Calculations on BiMg3Al5Te9 (space group P1) with r2SCAN+rVV10 yield a magnetic moment of 0.00 μB per atom. With DFT-PBEsol, we obtain for Ti3Mo2GeC4 (space group P63/mmc) a magnetic moment of 0.00 μB per atom. With DFT (r2SCAN), we obtain for ScCuSn (space group F-43m) a magnetic moment of 0.00 μB per atom. Calculations on Os<sub>2</sub>B<sub>3</sub> (space group P-6m2) with DFT (r2SCAN) yield a magnetic moment of 0.00 μB per atom.